DFT results

Formula & Case & Functional & Remark & Result \\
\hline
H transfer from adsorbed H2O to adsorbed acac, giving Hacac* + OH*, on Ru(0001) & Hacac: acetylacetone (enol), acac: acetylacetonate & harmonic transition-state theory on RPBE//rev-vdW-DF2 & - & log10 k_fwd (s⁻¹ per site, unit coverages) at 200 °C 9.6; log10 k_fwd (s⁻¹ per site, unit coverages) at 300 °C 9.9; log10 k_fwd (s⁻¹ per site, unit coverages) at 400 °C 10.2; log10 of the backward rate constant in site⁻¹ s⁻¹ at 300 °C and unit coverages 12.7 \\
the reaction HCOOH* → HCOO* + H* on Mo(321) & - & harmonic transition-state theory on rev-vdW-DF2 & this method missed its lab check on barriers & log10(k_f/s⁻¹) at 200 °C 8.2; log10(k_f/s⁻¹) at 300 °C 9.0; log10(k_f/s⁻¹) at 400 °C 9.5; log10 of the backward rate constant in site⁻¹ s⁻¹ at 300 °C and unit coverages -4.4; log10 of the fraction of gas-phase collisions with the surface that lead to reaction at 300 °C 0.0 \\